Calculated properties

compound & symmetry & system & expt. & functional & remark & result \\
\hline
Zr2Nb3N5 & R-3m & at 4.5 GPa & - & revPBE & doubtful & near-Fermi-level density of states (DOS, window half-width ≈ 0.2 eV) 0.457 states/eV per atom \\
SrTi2ZrO6 & P4/mmm & pressure: 8 GPa & - & DFT-PBE & - & near-Fermi-level density of states (DOS, window half-width ≈ 0.2 eV) 0.491 states/eV per atom \\
NbMoCN & R3m & -3% biaxial strain in (0001), no Poisson relaxation & - & DFT (r2SCAN) & - & near-Fermi-level density of states (DOS, window half-width ≈ 0.2 eV) 0.364 states/eV per atom; mean carrier speed at the Fermi energy 5.715 10⁵ m/s \\
ordered CdSe0.5Te0.5 & R-3m & +2.4% uniaxial deformation along [0001], cell otherwise fixed & - & DFT-PBEsol & - & near-Fermi-level density of states (DOS, window half-width ≈ 0.2 eV) 0.317 states/eV per atom; mean carrier speed at the Fermi energy 4.959 10⁵ m/s; elastic strain energy 3.925 meV/atom; axial stress under uniaxial loading (tensile positive) 2.145 GPa \\
PtCuAl4 & I422 & - & - & DFT (LDA) & - & near-Fermi-level density of states (DOS, window half-width ≈ 0.2 eV) 0.388 states/eV per atom \\
NbGeSb & P4/nmm & uniaxial strain ∥ [110]: +1.5% & - & AM05 & - & near-Fermi-level density of states (DOS, window half-width ≈ 0.2 eV) 0.278 states/eV per atom \\
CuAgCl2 & P4/mmm & in the unit cell of NaAgCl2 & - & DFT-PBE & doubtful & near-Fermi-level density of states (DOS, window half-width ≈ 0.2 eV) 0.122 states/eV per atom \\
LiIn & Pm-3m & - & - & DFT (r2SCAN) & - & near-Fermi-level density of states (DOS, window half-width ≈ 0.2 eV) 0.270 states/eV per atom; mean carrier speed at the Fermi energy 13.15 10⁵ m/s \\
ordered Ge2.5Si0.5C & R3m & (0001) biaxial strain, ε = +1% & - & DFT-PBE & - & near-Fermi-level density of states (DOS, window half-width ≈ 0.2 eV) 0.062 states/eV per atom; elastic strain energy 1.981 meV/atom; average in-plane stress (tensile positive) 1.871 GPa \\
Bi & P63/mmc & - & - & AM05 & - & near-Fermi-level density of states (DOS, window half-width ≈ 0.2 eV) 0.615 states/eV per atom; mean carrier speed at the Fermi energy 11.55 10⁵ m/s; relative total energy (R-3m phase taken as zero) 92.94 meV/atom \\
LiTi3S6 & P-3m1 & - & - & DFT (r2SCAN) & - & near-Fermi-level density of states (DOS, window half-width ≈ 0.2 eV) 0.344 states/eV per atom \\
MoRu & P-6m2 & +1.6% biaxial strain in (0001), no Poisson relaxation & - & TPSS & - & near-Fermi-level density of states (DOS, window half-width ≈ 0.2 eV) 0.964 states/eV per atom; mean carrier speed at the Fermi energy 4.756 10⁵ m/s \\
TaTi3Si4 & Pmmm & +1.6% uniaxial deformation along [100], cell otherwise fixed & - & DFT (LDA) & - & near-Fermi-level density of states (DOS, window half-width ≈ 0.2 eV) 0.582 states/eV per atom; elastic strain energy 2.818 meV/atom; axial stress under uniaxial loading (tensile positive) 3.949 GPa \\
fluorite-type CoSi2 & - & pressure: 5 GPa & - & DFT (LDA) & - & near-Fermi-level density of states (DOS, window half-width ≈ 0.2 eV) 0.324 states/eV per atom; mean carrier speed at the Fermi energy 7.733 10⁵ m/s \\
AgCu2Al & F-43m & pressure: 6 GPa & - & DFT (r2SCAN) & - & near-Fermi-level density of states (DOS, window half-width ≈ 0.2 eV) 0.247 states/eV per atom; mean carrier speed at the Fermi energy 13.06 10⁵ m/s \\
TiSnSe4 & - & isolated sheet & - & DFT-PBE & - & near-Fermi-level density of states (DOS, window half-width ≈ 0.2 eV) 0.219 states/eV per atom \\
Hf2V3N5 & I4/mmm & in the unit cell of Hf2Zr3N5 & - & DFT-PBEsol & - & near-Fermi-level density of states (DOS, window half-width ≈ 0.2 eV) 0.850 states/eV per atom \\
Hf3CN2 & Immm & on the lattice of Nb3CN2 & - & DFT-PBEsol & - & near-Fermi-level density of states (DOS, window half-width ≈ 0.2 eV) 0.243 states/eV per atom \\
hcp La & P63/mmc & started as hcp & La (dhcp, P63/mmc): Young's modulus 38 GPa; La (α, hexagonal, P63/mmc): shear modulus 15 GPa & DFT-PBEsol & - & near-Fermi-level density of states (DOS, window half-width ≈ 0.2 eV) 1.829 states/eV per atom; mean carrier speed at the Fermi energy 3.585 10⁵ m/s; Voigt–Reuss–Hill shear modulus 13.03 GPa; Young's modulus (Voigt–Reuss–Hill average) 33.67 GPa; elastic stiffness constant C11 47.61 GPa; elastic stiffness constant C12 10.63 GPa \\
AuPd4 & R-3m & - & - & SCAN & - & near-Fermi-level density of states (DOS, window half-width ≈ 0.2 eV) 1.563 states/eV per atom \\
WAg & Cmmm & - & - & SCAN & doubtful & near-Fermi-level density of states (DOS, window half-width ≈ 0.2 eV) 0.594 states/eV per atom; mean carrier speed at the Fermi energy 6.214 10⁵ m/s \\
NiAs-type TiSe & - & - & - & DFT-PBE & - & near-Fermi-level density of states (DOS, window half-width ≈ 0.2 eV) 0.647 states/eV per atom; mean carrier speed at the Fermi energy 2.546 10⁵ m/s \\
Zn2NF & P-4m2 & pressure: 5 GPa & - & SCAN & - & near-Fermi-level density of states (DOS, window half-width ≈ 0.2 eV) 0.084 states/eV per atom \\
CoNiTe2 & P-3m1 & uniaxial strain ∥ [0001]: -2% & - & WC & - & near-Fermi-level density of states (DOS, window half-width ≈ 0.2 eV) 0.769 states/eV per atom; mean carrier speed at the Fermi energy 3.442 10⁵ m/s \\
Y3Si2I & P-3m1 & - & - & DFT-PBE & - & near-Fermi-level density of states (DOS, window half-width ≈ 0.2 eV) 0.315 states/eV per atom \\
NiAs-type MoN & P63/mmc & (0001) biaxial strain, ε = -1% & - & DFT-PBEsol & - & near-Fermi-level density of states (DOS, window half-width ≈ 0.2 eV) 0.469 states/eV per atom; mean carrier speed at the Fermi energy 7.147 10⁵ m/s; elastic strain energy 4.394 meV/atom; average in-plane stress (tensile positive) -7.480 GPa \\
Sr2Co2O5 & P4/mmm & spin-paired calculation & - & DFT (r2SCAN) & - & near-Fermi-level density of states (DOS, window half-width ≈ 0.2 eV) 1.669 states/eV per atom \\
HgIn & R-3m & -2.25% biaxial strain in the (0001) plane, other dimensions held & - & DFT-PBE & - & near-Fermi-level density of states (DOS, window half-width ≈ 0.2 eV) 0.426 states/eV per atom; mean carrier speed at the Fermi energy 12.35 10⁵ m/s; average in-plane stress (tensile positive) -1.491 GPa \\
MoReS4 & - & isolated sheet, under an in-plane biaxial strain of +3% & - & DFT (LDA) & - & near-Fermi-level density of states (DOS, window half-width ≈ 0.2 eV) 0.572 states/eV per atom; elastic strain energy 17.31 meV/atom; mean in-plane stress (σxx + σyy)/2 (negative in compression) 2.743 N/m \\
La2FeScO6 & P4/mmm & - & - & DFT-PBEsol & - & near-Fermi-level density of states (DOS, window half-width ≈ 0.2 eV) 0.400 states/eV per atom; spin polarization P close to the Fermi level -77.44 % \\
KInOSe & Pmm2 & uniaxial strain ∥ [100]: -2.4% & - & DFT (LDA) & - & near-Fermi-level density of states (DOS, window half-width ≈ 0.2 eV) 0.199 states/eV per atom; mean carrier speed at the Fermi energy 3.606 10⁵ m/s; elastic strain energy 3.626 meV/atom; axial stress under uniaxial loading (tensile positive) -2.003 GPa \\
ZrSn2STe4Se & - & sheet & - & revPBE & - & near-Fermi-level density of states (DOS, window half-width ≈ 0.2 eV) 0.249 states/eV per atom \\